crystal & space group & functional & result \\
\hline
Cu1 Se4 Ta2 & F-43m, no. 216 & r2SCAN+rVV10 & heat of formation -0.68 eV per atom \\
CuAuSe & C222 & r2SCAN+rVV10 & calculated band gap E$_g$ 0.00 eV \\
As1 Ba1 Co2 P1 & I4mm, no. 107 & r2SCAN & bulk modulus K 83 GPa \\
Cu1 O3 Si1 & C2/c, no. 15 & r2SCAN+U & energy of the lowest non-altermagnetic order relative to the lowest altermagnetic order -1.5 meV per magnetic atom \\
corundum-type In$_2$O$_3$ & R-3c, no. 167 & r2SCAN+U & magnetic moment per atom 0.00 μB/atom \\
Cd3SeS2 & P-3m1 & r2SCAN+rVV10 & heat of formation -0.71 eV per atom \\
Cs1 Fe1 O2 & P2$_1$3, no. 198 & HSE06 & calculated minimum direct energy gap 4.91 eV; theoretical density 4.84 g/cc; decomposition energy ΔE$_d$ (compound minus competing phases) -119 meV atom⁻¹ \\
AlSbF8 & C2/c & HSE06 & calculated band gap E$_g$ 7.15 eV \\